First-principles data

the aqueous cleavage of the Ge-O bond of GeF3-OSi(OH)3 (a cluster model of a silicate of Ge) by HF with H3O⁺, 3 further explicit waters, etchant at 1 mol/L, its parts already together, an alternative to the lowest path found, associative path; LC-ωPBE-D3(BJ)/SMD//B3LYP-D4 (remark: this method missed its lab check; rough, as a constrained structure stands in for a saddle); ΔG‡ at 25 °C (maximum rise in G from the reactants or any prior minimum): 37.7 kJ mol⁻¹
orthorhombic HfO₂ in Pca2₁, tantalum substitutional on hafnium paired with the hydrogen interstitial, in its lowest form at each charge; HSE06 (remark: the supercell may bias an open shell's anisotropy; not checked against measurements); strain derivative of the defect formation energy, dE_f/dε, for biaxial tension in the (001) plane, q = -1, EF at the VBM: 46 meV/%; strain sensitivity of the charged-state formation energy at the VBM, q = -1, uniaxial tensile stress along [100], signed per unit tensile strain: 39 meV/%
α-cristobalite SiO2(101) with 4.9 single silanols per nm², C atom (in a molecule with no bond to the surface; bonded to 2 H, N and C; one of 2 alike) of intact adsorbed SiH3(NEt2), coverage 0.61 per nm²; PBEsol ΔSCF on r2SCAN+rVV10 geometries (remark: not checked against measurements); core-level C 1s binding-energy shift (relative to C bonded to 2 H, N and C in gaseous SiH3(NEt2)): -0.29 eV
hexagonal WS₂ in P6₃/mmc, 2H polytype, in tension along [10-10], other stresses relaxed; r2SCAN+rVV10; transverse strain perpendicular to the loading direction and to [1̄21̄0] at 30% tensile strain: -4.3 %
step CH₃OH* → CH₃O* + H* on DMBD-precovered Ru(101̄5) (1.2 DMBD/nm²), 1.69 nm² cell, dmbd: 2,3-dimethylbutadiene; r2SCAN+rVV10//rev-vdW-DF2 (remark: not checked against measurements); ΔE_rxn (species adsorbed separately): -1.03 eV
Cu2O in Pn-3m, Na on Cu's site next to Zn on Cu's site, charge +1, atom: O with 1 Zn at 1.83 Å, 2 Cu at 1.83 Å and 1 Na at 2.12 Å, 1.8 Å from the defect; r2SCAN ΔSCF (remark: such values missed their lab check); O 1s XPS chemical shift relative to the defect-free host: 0.04 eV; initial-state O 1s binding-energy shift with respect to the pristine crystal: 0.02 eV; screening contribution to the O 1s binding-energy shift with respect to the pristine crystal: 0.02 eV
amorphous InGaZnO_x (In/Ga/Zn molar ratio 1/3/6), O atom (bonded to 1 In and 3 Zn; 2.89 Å from the defect) at an O vacancy holding one H (charge +1; as H on metal; the missing O was bonded to 4 Zn; nearest metals Zn at 1.8 Å, Zn at 2.1 Å, Zn at 2.7 Å, Zn at 2.8 Å and Ga at 3.5 Å); LAK on r2SCAN geometries (remark: such values missed their lab check; a learned potential made the glass); electric quadrupole coupling constant C_Q of the O-17 nucleus: -1.24 MHz
bare monoclinic ZrO₂(001) substrate, ordered monolayer of the thiol C10H5F17S (R-SH → RS* + H*, R = 1H,1H,2H,2H-perfluorodecyl, H* on a surface anion), 1.86 molecules per nm², 1 per cell; optB88-vdW on rev-vdW-DF2 geometries (remark: this kind of calculation missed its lab check; such changes were mostly too negative; the surface may rebuild to a lower form); work function change upon coating (vacuum level shift, no band bending): -0.16 eV
Cu(cyclo[CH2CH2CHCHCH2CHCHCH])(hfac) adsorbed on Al/Cu-terminated θ-CuAl2(101), hfac: hexafluoroacetylacetonate; optB88-vdW//rev-vdW-DF2 (remark: the same calculation in rev-vdW-DF2 missed its lab check; a bond is so stretched that an adsorbate may be little more than its pieces); formation energy with Cu(s), CH₄(g), H₂O(g), HF(g) and H₂(g) as reference species: 15.23 eV
the gas-phase reaction Rh(C5Me5)(CO)2 → Rh(CO)2 + C5Me5; a collision-limit estimate on ωB97M(2)//PBE0-D3(BJ) (remark: not checked against measurements; far from the other functionals); upper-bound log10 k(p→∞) at 200 °C, with k in s⁻¹: -24.6; upper-bound log10 k(p→∞) at 300 °C, with k in s⁻¹: -16.8; upper-bound log10 k(p→∞) at 400 °C, with k in s⁻¹: -11.3
amorphous indium-gallium oxide (1:5 In:Ga), Ga atom (bonded to 5 O; 2.36 Å from the defect) at an O vacancy holding one H (charge +1; as H on metal; the missing O was bonded to 3 Ga; nearest metals Ga at 1.9 Å, Ga at 2.1 Å, Ga at 2.4 Å, Ga at 3.4 Å and Ga at 3.6 Å); r2SCAN (remark: such values missed their lab check; a learned potential made the glass; includes a lasting rearrangement of the glass); nuclear quadrupole coupling constant C_Q of ⁷¹Ga: 32.7 MHz; quadrupolar asymmetry parameter ηQ: 0.44
SiO₂/Si₀.₇₅Ge₀.₂₅(001) strained to Si, Si dangling bond (backed by two Si and one Ge, a model of the Pb1 centre) near the interface, 1.0 Å into the Si0.75Ge0.25 from interface 1, total charge 0, reaction: Si• + H2S → Si-SH + H; HSE06 + transition-state theory with a kT/h prefactor (remark: one path at one site in one model; the bonds that change differ from those named; an end point may not be fully relaxed; not checked against measurements); log10 of the forward rate constant (s⁻¹) from the ZPE-corrected barrier at 125 °C: -5.2; log10 of the forward rate constant (s⁻¹) from the ZPE-corrected barrier at 400 °C: 2.4; log10(k_rev/s⁻¹) with zero-point energy correction at 125 °C: 11.0; log10(k_rev/s⁻¹) with zero-point energy correction at 400 °C: 12.0